Simulation summary

According to r²SCAN, rhombohedral potassium hexafluoroarsenate (KAsF₆) (space group R3̄) has an average on-site force constant of K of 27 N/m, an average on-site force constant of As of 847 N/m and an average on-site force constant of F of 188 N/m.
At the HSE06 + SOC level, holes in ZnPdTeO6 (space group P-31c) shows a Seebeck coefficient α for a doping density of 1e+18/cm³ at 300 K of 776 μV/K, a Seebeck coefficient α for a doping density of 1e+19/cm³ at 300 K of 578 μV/K, a Seebeck coefficient α for a doping density of 1e+20/cm³ at 300 K of 380 μV/K and a Seebeck coefficient α for a doping density of 1e+21/cm³ at 300 K of 187 μV/K.
At the r2SCAN + SOC level, free holes in pseudobrookite-type aluminum titanate shows a Seebeck coefficient α for a doping density of 1e+18/cm³ at 300 K of 524 μV/K, a Seebeck coefficient α for a doping density of 1e+19/cm³ at 300 K of 328 μV/K, a Seebeck coefficient α for a doping density of 1e+20/cm³ at 300 K of 149 μV/K and a Seebeck coefficient α for a doping density of 1e+21/cm³ at 300 K of 65 μV/K.
According to r²SCAN, ScAl7N8 (space group Cm) (at 300 K) has a κ_ph ∥ a of 98 W/m-K, a κ_ph ∥ b of 100 W/m-K and a lattice thermal conductivity along [001] of 100 W/m-K.
According to r²SCAN, tetragonal Al1 Ca1 F1 Ge1 (space group P4/nmm) (300 K) has a cubic force at classical thermal amplitudes (% of harmonic) of 20, a % of heat-carrying phonon scattering from 4ph processes of 10 and a wave-like tunneling share of κ_L in percent of 4.
At the r²SCAN level, orthorhombic Al3 O7 Sr1 Y1 (space group Cmm2) shows an electron Fröhlich coupling constant of 2.52, a polaron binding energy for electrons of 153 meV, an electron polaron effective mass of 0.79 m0, a Fröhlich coupling constant α for holes of 9.20 and an effective LO phonon energy ħω_LO of 59 meV.
According to r²SCAN, triclinic Al1 B2 Li3 O6 (space group P1̄) (300 K) has a κ_ph ∥ a of 6.8 W/m-K, a κ_ph ∥ b of 3.7 W/m-K and a lattice thermal conductivity along [001] of 4.5 W/m-K.
At the r2SCAN + SOC level, electrons in the conduction band of monoclinic dibarium trisilicate (Ba₂Si₃O₈) (space group P2₁) shows a maximum PF/τ at 300 K of 2.9 ×10¹⁰ W/(m K² s), a maximum PF/τ at 600 K of 7.9 ×10¹⁰ W/(m K² s) and a maximum PF/τ at 900 K of 12 ×10¹⁰ W/(m K² s).
According to r²SCAN, stannite-type CuZn₂GaS₄ (300 K) has a lattice thermal conductivity along the a axis within a single 100 nm grain of 5.3 W/m-K, a lattice thermal conductivity along the b axis within a single 100 nm grain of 5.3 W/m-K and a phonon thermal conductivity in the c direction inside one 100 nm grain of 5.5 W/m-K.
According to r²SCAN, MoMn2P12 (space group C2/c) (at 600 K) has a median mean free path of heat-carrying phonons of 42 nm, a median group velocity of heat-carrying phonons of 4.8 km/s and a median phonon lifetime (heat-carrying modes) of 8.8 ps.
At the r²SCAN level, cubic Mg6 O8 Sn1 (space group Fm3̄m) (300 K) shows a phonon frequency at 50% of cumulative κ_lat (grain size 100 nm) of 123 1/cm and a phonon frequency at 90% of cumulative κ_lat (grain size 100 nm) of 330 1/cm.
At the HSE06 + SOC level, LaAsTe (space group Pnma) shows an intrinsic conductivity per unit relaxation time (σ/τ) at T = 300 K of 0.0014 ×10¹⁸ per Ω m s, an intrinsic conductivity per unit relaxation time (σ/τ) at T = 600 K of 0.15 ×10¹⁸ per Ω m s and an intrinsic conductivity per unit relaxation time (σ/τ) at T = 900 K of 0.90 ×10¹⁸ per Ω m s.